Q: What does rev-vdW-DF2 give for adsorbed PF<sub>2</sub> on Co/Si-terminated CoSi<sub>2</sub>(110)?
A: The net Bader charge on the adsorbate is -0.43 e, the work function change on adsorption (one adsorbate per 1.21 nm²) is 0.12 eV and the highest harmonic wavenumber of the adsorbate is 797 cm-1.

Task: estimate the rev-vdW-DF2//r²SCAN+rVV10 result for the etch step (*Si)(*SiH)2SiCl + Cl2(g) → (*SiH)2SiCl2 + *SiCl (Cl2 breaking the Si-Si back bond) on Si(110) with a single hydrogen atom chemisorbed on each first-layer silicon atom (A<sub>cell</sub> = 1.25 nm²) (remark: not checked against measurements).
Answer: reaction energy (from the separated reactants to the product) -2.30 eV

Q: What does r²SCAN on r²SCAN+rVV10 geometries give for a Cl atom (bonded to 3 Cu of the surface) of the adsorbed product of the step BCl3 → BCl2* + Cl* on clean Cu(111) surface (coverage 1.14 × 10¹⁴ cm⁻²) (remark: the product may have lower forms)?
A: The Bader charge of Cl (ground state) is -0.54 e, the Bader charge of Cl (with the core hole, counting its charge) is -0.03 e and the adsorbate's gain of Bader electrons with the core hole (which overstates the charge transfer) is 0.55.

Task: estimate the BEEF-vdW on rev-vdW-DF2 geometries result for an ordered monolayer of the amine C4H11N (R-NH2 → RNH2*, R = butyl) on bare (110) surface of RuO<sub>2</sub> (5.1 molecules per square nanometre, with 2 in the computational cell) (remark: not checked against measurements; r2SCAN+rVV10's magnetism here may be an artefact; without spin, though the layer may be magnetic).
Answer: reaction energy per molecule (from the uncoated surface and the gas, negative if favourable) -1.15 eV

Q: What does transition-state theory on PBEsol with r²SCAN+rVV10's prefactor give for a single In adatom at a type-A step edge (square microfacet) of Ir(111) (remark: the same calculation in r2SCAN+rVV10 missed its lab check on barriers; only a scale, as the barrier is under 3 kT)?
A: The rate per path of descending the step by a hop (25 °C) is 4.2e+11 s⁻¹, the rate per path of descending the step by a hop (100 °C) is 5e+11 s⁻¹, the rate per path of descending the step by a hop (250 °C) is 6e+11 s⁻¹ and the rate per path of descending the step by a hop (400 °C) is 6.7e+11 s⁻¹.

Task: estimate the HSE06-D3(BJ)//r²SCAN+rVV10 result for the reaction O-H* + MoO2Cl2 → O-MoO2Cl* + HCl (first ligand exchange) on hydroxylated monoclinic ZrO2(-111), with 2.3 terminal OH, 2.3 bridging OH and 2.3 H2O per nm² (1.33 nm² cell) (remark: r2SCAN+rVV10 missed its lab check on barriers; other bonds change too; the saddle covers only part of the step; the saddle may be that of another motion).
Answer: activation barrier (from the adsorbed state) 0.69 eV, transition-state energy (relative to the separated reactants) -1.57 eV, reverse barrier (from an intermediate) 0.92 eV and overall barrier (largest rise from any state to a later one, desorption included) 0.99 eV

Task: estimate the BEEF-vdW on rev-vdW-DF2 geometries result for an ordered monolayer of the sulfonic acid C10H5F17O3S (R-SO3H → RSO3* + ½ H2, R = 1H,1H,2H,2H-perfluorodecyl) on bare Co(0001) surface (2.72 molecules per square nanometre, with 1 in the computational cell) (remark: not checked against measurements).
Answer: reaction energy per molecule (from the uncoated surface and the gas, negative if favourable) -1.86 eV and work function of the uncoated surface 5.14 eV

Task: estimate the CCSD(T)//ωB97X-D3(BJ) result for the gas-phase dissociative electron attachment e⁻ + GaMe(OtBu) → Ga(OtBu) + CH3⁻ (remark: not checked against measurements).
Answer: thermochemical threshold energy at 0 K 0.81 eV

Q: What does r2SCAN give for the Mg<sub>Ti</sub> defect in TiSi [Pnma] (chemical potentials bounded by the elemental phases or spontaneous vacancy formation, competing compounds not considered) (remark: not checked against measurements)?
A: The solution energy (Ti-rich, Mg from bulk Mg) is 2.44 eV and the solution energy (Si-rich, Mg from bulk Mg) is 0.83 eV.

Task: estimate the r2SCAN result for a Ga atom (with a share of the trapped electrons; neighbours O at 1.85, 1.87 and 2.06 Å; nearest metal Ga at 2.47 Å; 1.79 Å from the defect) at an O vacancy holding one H (charge -1; as H on metal; the missing O was bonded to 1 In, 2 Ga and 1 Zn; nearest metals Ga at 1.6 Å, Ga at 1.8 Å, Zn at 2.5 Å, In at 2.8 Å and Ga at 3.3 Å) in non-crystalline In–Ga–Zn oxide with [In]:[Ga]:[Zn] = 2:3:1 (remark: such values missed their lab check; a learned potential made the glass; metals trap two of the electrons, and in HSE06 such forms are almost never as stable as charge +1).
Answer: quadrupole coupling C_Q of ⁷¹Ga 35.0 MHz and field-gradient asymmetry η 0.55

Task: estimate the ωB97X-D3(BJ) result for the gas-phase ligand exchange GeCl4 + GeH4 → GeHCl3 + GeH3Cl.
Answer: reaction entropy at 298 K and 1 bar 28.0 J/(mol K) and zero-point contribution to the reaction enthalpy 4.1 kJ/mol

Task: estimate the TASK on r²SCAN geometries result for boron-doped R3m InGaZnO<sub>4</sub> with a dopant concentration of 3.1×10²¹ cm⁻³ (25% of the zinc sites) (periodically doped crystal, Ga and Zn segregated by layer, neutral dopants in a C<sub>s</sub> configuration, cell held at the pristine r2SCAN size and shape, no spin-orbit interaction) (remark: the same calculation in HSE06 missed its lab check; the host is distorted throughout the cell; another form is close in energy, and other methods may prefer it).
Answer: optical effective mass of the electrons 0.680 m_e and unscreened plasma energy 2.49 eV

Q: What does HSE06 give for Mn on Li's site in ferroelectric LiNbO3 [R3c] (remark: this charge state isn't settled)?
A: The distance from the Mn atom to its nearest neighbour, O (charge +3) is 1.90 Å, the displacement of the Mn atom from the lattice site (charge +3) is 0.25 Å, the distance from the Mn atom to its nearest neighbour, O (charge +2) is 1.94 Å, the displacement of the Mn atom from the lattice site (charge +2) is 0.16 Å, the distance from the Mn atom to its nearest neighbour, O (charge +1) is 2.09 Å and the displacement of the Mn atom from the lattice site (charge +1) is 0.04 Å.

Task: estimate the r²SCAN+rVV10 result for a surface Si atom (bonded to 3 N, and to F of the adsorbate; 0.2 Å below the adsorbate-free surface's top heavy atom) beside reacted hexafluorobutadiene (split into C2F3 (on N and Si), C2F2 (on N and Si) and F (on Si)) on beta-Si<sub>3</sub>N<sub>4</sub> (0001) (clean surface) (coverage 0.67 × 10¹⁴ cm⁻²) (remark: the surface is metastable, as it has a lower form; other products may be lower).
Answer: shortest bond length Si-N 1.71 Å, longest bond length Si-N 1.77 Å and bond length Si-F (to the adsorbate) 1.57 Å

Q: What does HSE06 on r²SCAN geometries give for an O atom (of a hydroxyl; neighbours Zn at 2.00 Å (which has 4 O), In at 2.26 Å (5 O), In at 2.40 Å (5 O); H at 0.983 Å; 0.98 Å from the defect) at interstitial H (charge +1; as a hydroxyl; nearest metals Zn at 2.6 Å, In at 2.7 Å, In at 3.0 Å, In at 3.0 Å and In at 3.0 Å) in non-crystalline In–Ga–Zn oxide with [In]:[Ga]:[Zn] = 2:1:1 (remark: such values missed their lab check; a learned potential made the glass; includes a lasting rearrangement of the glass)?
A: The quadrupole coupling C_Q of ¹⁷O is -5.39 MHz and the field-gradient asymmetry η is 0.20.

Task: estimate the PBEsol result for the P<sub>O</sub> defect in monoclinic HfO<sub>2</sub> [P2<sub>1</sub>/c] (O_3c site, defect charge -1, off-site relaxation of P).
Answer: on-site force constant of P (softest direction) 9.5 eV/Å², on-site force constant of P (intermediate direction) 11.4 eV/Å² and on-site force constant of P (stiffest direction) 29.6 eV/Å²